Ga3ZnON3 in P1
functional: r2SCAN
effective hole mass parallel to a: 0.33 m₀
hole effective mass perpendicular to the ac plane: 2.5 m₀

K4(H6TeO6)(P4O12)·2H2O in C2/c
functional: r2SCAN
effective hole mass parallel to a: 7.6 m₀
hole effective mass perpendicular to the ab plane: 37 m₀

Ba2BiCmO6 in P21/c
functional: r2SCAN
effective mass of holes at 7° to the ab-plane normal: 0.97 m₀
hole effective mass along [010]: 1.9 m₀
hole effective mass at 7 degrees from the crystallographic a direction: 2.0 m₀

ordered Mg0.5Hg0.5Cl2 in C2/m
functional: r²SCAN+rVV10
hole effective mass along a direction 19° from [10−1]: 1.4 m₀
hole effective mass along [010]: 1.5 m₀
hole effective mass at 23° from the normal to the bc plane: 4.3 m₀